La2IrCl in R-3m by r2SCAN+rVV10 => nearest-neighbour La–Ir distance 2.85 angstrom, nearest-neighbour La–Cl distance 3.25 angstrom
LiSrMgSn2 in I-4m2 by r2SCAN meta-GGA => Sn–Sn nearest-neighbor distance 2.82 angstrom, nearest-neighbour Li–Sn distance 2.88 angstrom, nearest-neighbour Mg–Sn distance 2.88 angstrom, nearest-neighbour Sr–Sn distance 3.59 angstrom